## CaRh2C2 [Fddd, orthorhombic]
DFT-r2SCAN results
density: 6.590 g/cm³
mean distance to the nearest neighbour: 2.143 Å
lattice constant a: 6.381 Å
lattice constant b: 9.088 Å
lattice constant c: 9.381 Å
mean distance from the Rh site to its 4 nearest neighbours: 2.068 Å

## ScTa3 [P6_3/mmc, hexagonal]
DFT-r2SCAN results
density: 12.41 g/cm³
mean distance to the nearest neighbour: 2.861 Å
lattice constant a: 6.055 Å
lattice constant c: 4.953 Å
mean distance from the Ta site to its 12 nearest neighbours: 3.018 Å

## Ti4GaPb [P-6m2]
DFT-r2SCAN results
density: 7.397 g/cm³
mean distance to the nearest neighbour: 2.693 Å
lattice constant a: 4.661 Å
lattice constant c: 5.589 Å
mean distance from the Pb site to its 11 nearest neighbours: 2.908 Å

## MgInAlSe3S [P1, triclinic]
DFT-r2SCAN results
density: 3.875 g/cm³
mean distance to the nearest neighbour: 2.380 Å
lattice constant a: 5.859 Å
lattice constant b: 5.900 Å
lattice constant c: 6.785 Å
mean distance from Se to its 3 nearest neighbours: 2.525 Å